Calculations on rhombohedral BaTiO3 in R3m (+1.5% uniaxial strain along [11-20]) with DFT-r2SCAN yield a lowest optical phonon at the zone centre (negative if imaginary) of 58.94 cm⁻¹, a mean electronic relative permittivity of 5.218 and a long-wavelength refractive index (mean over directions) of 2.284. Experiment gives unstrained BaTiO3 (P4mm) an electronic permittivity of 5.76 (square of refractive index). Experiment gives unstrained BaTiO3 (phase not stated) a refractive index of 2.4 (single crystal, at 589 nm, described as isotropic).
Calculations on MgTiIrGa in F-43m with SevenNet-l3i5 (machine-learned potential) yield a formation energy of -0.48 eV/atom.
With DFT-r2SCAN, we obtain for CaGa6Li3Ru2 in R3m a volume of 16.8 Å³/atom.
With DFT-r2SCAN, we obtain for MgN2Sn in Cm a lowest optical phonon at the zone centre (negative if imaginary) of 106.2 cm⁻¹.